H/AlN(0001), reaction InCH3(g) + H* → InH(CH3)* (insertion in a surface bond) at a surface Al atom, H adatoms at 0.75 per surface atom, 1.00 nm² cell by rev-vdW-DF2//r²SCAN+rVV10 (remark: not checked against measurements; a lower path may exist; other bonds change too) => backward reaction barrier 1.57 eV
H-passivated GaN(0001), except at the reaction site, reaction SiH4(g) + NH2* → NH(SiH3)* + H2(g) (exchange with a surface group; the two bonds swap partners) at a surface Ga atom, 75% H coverage of the top-layer atoms, H bonded to a neighbouring Ga, lateral cell area 1.05 nm² by ωB97M-V//r²SCAN+rVV10 (remark: not checked against measurements; a higher saddle may lie on the way; the saddle covers only a later part of the step; the saddle covers only part of the step; the surface rearranged as it relaxed) => backward barrier from the adsorbed products 0.55 eV
clean bixbyite Y2O3(111), ligand transfer O* + SO2Cl2 → O-SO2Cl* + Cl*, which hands Cl to a top Y atom (originally bonded to 5 O), simulation cell with a 1.94 nm² cross-section parallel to the surface by r²SCAN+rVV10 (remark: not checked against measurements; a barrierless path may exist; a higher saddle may lie on the way; the saddle covers only a later part of the step; the saddle covers only part of the step) => backward reaction barrier 1.56 eV
α-cristobalite SiO2(101) with 4.9 single silanols per nm², reaction O-GaEt2* + O3 → O-GaEt(OOOEt)* (oxidant's insertion; following O-H* + GaEt3 → O-GaEt2* + C2H6; the grafted Ga is bonded to one O and one OH of the surface), 1.63 nm² cell by r²SCAN+rVV10 (remark: not checked against measurements; a barrierless path may exist; a higher saddle may lie on the way; one determinant describes ozone poorly; the saddle covers only a later part of the step; the saddle covers only part of the step) => backward reaction barrier 2.13 eV
(100) surface of Si0.5Ge0.5 in the 2×1 reconstruction with one H at each end of every dimer, etch step (*Si)GeF3 + HF(g) → *SiH + GeF4(g) (HF breaking the last Ge-Si back bond; once the site has reacted with 2 HF), surface Ge with pre-reaction bonds to F of 1.73, 1.75 and 1.75 Å and to Si of 2.39 Å, of which the 2.39 Å one breaks, lateral cell area 1.22 nm² by HSE06-D3(BJ)//r²SCAN+rVV10 with a CCSD(T) cluster correction (remark: r2SCAN+rVV10 missed its lab check on barriers; may include the relief of strain in an etched pit; one random arrangement of the alloy) => backward barrier from the surface-bound products 2.35 eV
Si(100)-(2×1):Cl with one Cl on each dimer atom, etch step (*Ge)(*Si)(*SiCl)SiCl + Cl(g) → (*Si)(*SiCl)SiCl2 + *Ge• (Cl• breaking the Si-Ge back bond, from the Si side; Ge in place of one of the site's Si neighbours), simulation cell with a 1.18 nm² cross-section parallel to the surface by HSE06-D3(BJ)//r²SCAN+rVV10 (remark: this method missed its lab check on barriers; its electronic state is in doubt; other bonds change too; semilocal DFT tends to lower or remove radicals' barriers; the etchant has already bound at the start; the path was followed in a higher electronic state; the saddle covers only part of the step; the saddle may be that of another motion) => backward reaction barrier 1.37 eV
near-interfacial O vacancy in the Al2O3/GaAs(001) heterostructure (As-terminated substrate), 5.9 Å into the amorphous Al2O3 from interface 1, the upper As-terminated (001) face of GaAs against Al2O3, total charge +1, reaction: H in the O vacancy → the vacancy + H on a nearby anion by HISS (remark: one path at one site in one model; may include a change elsewhere in the stack; the products have a lower arrangement; not checked against measurements) => activation energy for the reverse reaction, Ea,r 0.97 eV, reaction energy ΔEr (EFS − EIS) 1.90 eV
an O vacancy near the interface of Al2O3 on GaN(0001), 1.7 Å into the amorphous Al2O3 from interface 2, the N face, (000-1), of GaN against Al2O3, total charge +1, reaction: H in the O vacancy → the vacancy + H on a nearby anion by HSE06 (remark: one path at one site in one model; an end point may not be fully relaxed; more than one step, with one saddle converged; the path dips below its end; not checked against measurements) => activation energy for the reverse reaction, Ea,r 0.36 eV
(0001) face of beta-Si3N4 bearing 6.0 chlorine atoms and 6.0 NH groups per square nanometer, etch step (*N)2SiCl2 + HF(g) → (*N)SiCl2F + *NH (HF breaking the Si-N back bond; once the site has reacted with 1 HCl; the site also has a dative bond to *NH2), computational cell spanning 1.50 nm² in the surface plane by RPBE//r²SCAN+rVV10 (remark: r2SCAN+rVV10 missed its lab check on barriers; a barrierless path may exist; includes the relief of any strain from the step before; other bonds change too) => ΔE‡_rev 3.01 eV
bare (110) surface of GaAs, etch step *GaF + HF(g) → *GaF-F + H (on 1 As) (HF splitting its H-F bond; once the site has reacted with 1 HF), computational cell spanning 1.35 nm² in the surface plane by rev-vdW-DF2//r²SCAN+rVV10 (remark: not checked against measurements; a higher saddle may lie on the way; other bonds change too; the product isn't quite the equation's; the saddle covers only a later part of the step; the saddle covers only part of the step) => ΔE‡_rev 0.47 eV
Ge(111) with a full layer of H, one on each top Ge atom, etch step (*Ge)2GeI2 → the surface without it + GeI2(g) (GeI2 leaving; once the site has reacted with 1 HI), simulation cell with a 1.25 nm² cross-section parallel to the surface by r²SCAN+rVV10 (remark: this method missed its lab check on barriers; the product is barely a minimum; the saddle may be that of another motion) => backward barrier from the adsorbed product state 0.00 eV
O vacancy near the nitrided SiO2/4H-SiC interface (polar faces), 2.3 Å into the amorphous SiO2 from interface 1, the Si face, (0001), of 4H-SiC against nitrided SiO2, total charge +1, reaction: Si-H-Si → Si-Si + H on a nearby anion by HISS (remark: one path at one site in one model; a higher saddle may be missing; the products have a lower arrangement; not checked against measurements) => activation energy for the reverse reaction, Ea,r 1.54 eV
H-passivated InN(0001), except at the reaction site, reaction AlCl3(g) + NH2* → NH(AlCl2)* + HCl(g) (exchange with a surface group; the two bonds swap partners) at a surface In atom, 75% H coverage of the top-layer atoms, H bonded to a neighbouring In, lateral cell area 1.30 nm² by RPBE//r²SCAN+rVV10 (remark: not checked against measurements; a higher saddle may lie on the way; other bonds change too; the saddle covers only a later part of the step; the saddle covers only part of the step; the saddle may be that of another motion; the surface rearranged as it relaxed) => reverse activation barrier with an intermediate as starting state 0.62 eV
three-coordinated Ge defect (2 × Ge, 1 × O neighbors) near the interface of Ge(001) with GeO2, 0.9 Å into the Ge from interface 1, total charge 0, reaction: Ge• + HF → Ge-F + H by HSE06 (remark: one path at one site in one model; a route with other bond changes is lower; the path isn't fully converged; the climb out of an intermediate well exceeds this barrier; more than one step, with one saddle converged; the path dips below its end; not checked against measurements) => activation energy for the reverse reaction, Ea,r 0.21 eV
germanium dangling bond with three silicon neighbors near the interface between SiO2 and relaxed Si0.75Ge0.25(001), 0.5 Å into the Si0.75Ge0.25 from interface 2, total charge 0, reaction: Ge• + H2O → Ge-OH + H by HISS (remark: one path at one site in one model; the released atom ends up bonded, not free; the products have a lower arrangement; not checked against measurements) => activation energy for the reverse reaction, Ea,r 0.64 eV, reaction energy ΔEr (EFS − EIS) 1.44 eV
unpassivated Rh(111) surface, reaction RuCp2 → Ru(C5H5)* + C5H5* (dissociative adsorption), cell cross-section 0.99 nm² parallel to the surface by rev-vdW-DF2//r²SCAN+rVV10 (remark: r2SCAN+rVV10 missed its lab check on barriers; a barrierless path may exist; a higher saddle may lie on the way; a lower path may exist; crowded by its periodic images; its electronic state is in doubt; r2SCAN+rVV10's magnetism here may be an artefact; the saddle covers only a later part of the step; the saddle covers only part of the step; the saddle may be that of another motion) => backward reaction barrier 0.89 eV
bare β-Ga2O3(010), etch step *OH + *OH → *O + H2O(g) (H2O forming from OH and a neighbouring OH; once the site has reacted with 2 HF), 1.37 nm² cell by RPBE//r²SCAN+rVV10 (remark: not checked against measurements; a higher saddle may lie on the way; the initial surface may have a lower form; the product is barely a minimum; the saddle covers only a later part of the step; the saddle covers only part of the step; the surface is metastable, as it has a lower form) => backward barrier from the surface-bound products 0.08 eV
unpassivated Ta(110) surface, reaction Mo(CO)6 → Mo(CO)5* + CO* (dissociative adsorption), cell cross-section 1.23 nm² parallel to the surface by rev-vdW-DF2//r²SCAN+rVV10 (remark: r2SCAN+rVV10 missed its lab check on barriers; a higher saddle may lie on the way; the saddle covers only a later part of the step; the saddle covers only part of the step; the saddle may be that of another motion) => backward reaction barrier 0.65 eV
pristine Si-O bond near the interface of non-crystalline SiO2 on β-Ga2O3(-201), 1.7 Å into the amorphous SiO2 from interface 1, total charge 0, reaction: Si-O + HF → Si-F + H-O by r2SCAN (remark: one path at one site in one model; the bonds that change differ from those named; an end point may not be fully relaxed; the top is that of the reactants' approach, before the bond breaks; not checked against measurements) => activation energy for the reverse reaction, Ea,r 1.86 eV
ordinary near-interface O atom in the HfO2/Si(001) system, 0.0 Å into the Si from interface 1, the upper (001) face of Si against HfO2, total charge +1, reaction: H in a bond of the channel → H on the interface's O by r2SCAN (remark: one path at one site in one model; an end point may not be fully relaxed; the products have a lower arrangement; not checked against measurements) => activation energy for the reverse reaction, Ea,r 0.68 eV, reaction energy ΔEr (EFS − EIS) 1.05 eV
hydroxylated rutile SnO2(110) with 4.7 terminal OH and 4.7 μ-OH per nm², reaction O-H* + ZnEt2 → O-ZnEt* + C2H6 (first ligand exchange), cell cross-section 1.29 nm² parallel to the surface by r²SCAN+rVV10 (remark: this method missed its lab check on barriers; sensitive to the slab's thickness; the path was followed in a higher electronic state) => backward barrier from the adsorbed products 1.44 eV
bare InP(110) surface, etch step SF6(g) → 2 F (each on 1 In) + SF4 (near the surface, with no covalent bond to it) (SF6 breaking its S-F bond), simulation cell with a 1.47 nm² cross-section parallel to the surface by RPBE//r²SCAN+rVV10 (remark: not checked against measurements; a spin crossing wasn't calculated; its electronic state is in doubt) => backward reaction barrier 1.47 eV
oxygen vacancy near the a-La2O3/a-SiO2 interface, 0.3 Å into the amorphous SiO2 from interface 1, total charge +2, reaction: H in the O vacancy + H on a nearby anion → the vacancy + H2 by HISS (remark: one path at one site in one model; the end was held apart, and is no minimum; the H2 is bound to the site; a doubtful saddle; no saddle lies above both ends; not checked against measurements) => activation energy for the reverse reaction, Ea,r 0.00 eV
an As dangling bond (backed by one As, one Ga and one In) near the interface of Al2O3 on As-terminated In0.5Ga0.5As(001), 1.4 Å into the In0.5Ga0.5As from interface 2, the lower As-terminated (001) face of In0.5Ga0.5As against Al2O3, total charge 0, reaction: among the atoms of As-H + HF, a step that breaks As-H, As-H and Al-F and forms As-F and H-H by HISS (remark: one path at one site in one model; a more direct path may be much lower; an end point may not be fully relaxed; more than one step, with one saddle converged; the path dips below its end; not checked against measurements) => activation energy for the reverse reaction, Ea,r 0.21 eV